First-principles data

We ran r2SCAN on SrCu$_{2}$O$_{4}$ [Fmmm, orthorhombic] and found that its magnetic moment per atom is 0.00 μ_B/atom.

When GdCu$_{6}$O$_{8}$Cl [Fm$\bar{3}$m, cubic] is calculated with r2SCAN (remark: the magnetic order is undecided), the magnetic moment per atom is 0.19 μ_B/atom.

When V$_{2}$MoRuP$_{4}$ [Pc, monoclinic] is calculated with r2SCAN, the magnetic moment per atom is 0.00 μ_B/atom.

We ran r2SCAN+U on NaCrTiO$_{4}$ [P2$_{1}$/m, monoclinic] and found that its magnetic moment per atom is 0.00 μ_B/atom.